DFT results

| formula | case | method | remark | E$_{TS}$ − E$_{IS}$ [eV] | E$_{TS}$ − E$_{FS}$ [eV] | energy change of the reaction (products minus reactants) [eV] |
|---|---|---|---|---|---|---|
| near-interface C dangling bond with three Si neighbours in SiO$_{2}$ on the polar 4H-SiC surfaces | 0.8 Å into the 4H-SiC from interface 2, the C face, (000-1), of 4H-SiC against SiO2, total charge 0, reaction: C• + H2O → C-OH + H | DFT (r2SCAN) | one path at one site in one model; not checked against measurements | 2.35 | 0.70 | 1.66 |